First-principles data

HfZr2ZnO [Cmc21]; DFT (PBEsol); density of states N(E) averaged over approximately EF ± 0.4 eV 0.671 states/eV per atom; G_Hill 79.96 GPa; modulus of elasticity (Hill average) 203.6 GPa; maximum zone-centre phonon frequency ω_max of the modelled cell 457.6 cm⁻¹; formation energy referenced to the Cmcm phases of Zr3ZnO and Hf3ZnO -1.035 meV/atom; Voigt-Reuss-Hill Poisson ratio ν_VRH 0.273
Ru5Co7 [P-6m2]; r2SCAN meta-GGA; density of states N(E) averaged over approximately EF ± 0.4 eV 0.983 states/eV per atom; electron spin polarization in an energy window around EF -27.52 %; largest on-site spin moment 1.957 μB
Si5C [P2/m], neutral V_C center, simulation box of 48 atoms; HSEsol; density of states N(E) averaged over approximately EF ± 0.4 eV 0.119 states/eV per atom
MoP2 [Cmc21], Ta_Mo center, 1-in-12 replacement; OFR2; density of states N(E) averaged over approximately EF ± 0.4 eV 0.211 states/eV per atom
BaRhIrSn2 [I-4m2]; r²SCAN+D3(BJ)-ATM; density of states N(E) averaged over approximately EF ± 0.4 eV 0.415 states/eV per atom
ScHfZr6 [P-6m2], W_Zr center (site 1 of 2), 1-in-18 replacement; rev-vdW-DF2; density of states N(E) averaged over approximately EF ± 0.4 eV 1.067 states/eV per atom
CsCl-type CaPd, neutral V_Pd center, simulation box of 32 atoms; r2SCAN meta-GGA; density of states N(E) averaged over approximately EF ± 0.4 eV 0.352 states/eV per atom
Mg2PdZn5 [I4/mmm]; r²SCAN+SOC; density of states N(E) averaged over approximately EF ± 0.4 eV 0.299 states/eV per atom